Simulation summary

α-quartz SiO2(10-10) with 7.6 vicinal silanols per nm², band of the Si-O stretch of OH bonded to Si (mixed with the motion of the slab's own bonds; the lower in wavenumber of 2 such; 5 modes per cell), supercell cross-section 1.3 nm² | rev-vdW-DF2 (remark: not checked against measurements) | IIR per cell (E ⊥ surface) 19 km/mol
Si(001)-2×1 with all other surface sites capped by H, band of the symmetric Si-H stretch of SiH3 bonded to Ge (one mode per cell) at the reacting site after the step SiH3CH3(g) → SiH3* + CH3* (at neighbouring atoms of two dimers in one row (bare Ge and bare Ge)), supercell cross-section 2.4 nm² | PBEsol (remark: not checked against measurements; the product may have lower forms; rough, from few k-points) | in-plane infrared intensity Ix + Iy per cell 27 km/mol
β-Si3N4(0001) with 6.0 NH2 and 6.0 NH per nm², band of the Mo-F stretch of F bonded to Mo (2 modes per cell) at the reacting site after the step N-MoF5* + N2H4 → N-MoF4(NHNH2)* + HF (earlier: MoF6 binds at N-H and loses F as HF; one surface proton had also moved), 1.5 nm² cell | r2SCAN+rVV10 (remark: not checked against measurements; the product may have lower forms; less sure, as it couples to atoms that were held) | IIR per cell (E ⊥ surface) 1.0 km/mol